First-principles data

Within HSE06, a neutral Zr-on-Zn antisite in ZrCu9Zn2 (C2/m) (36-atom cell, from the pure elements) (remark: doubtful: it includes the strain energy of another functional's geometry) is found to have a defect formation enthalpy ΔH_f of -0.71 eV.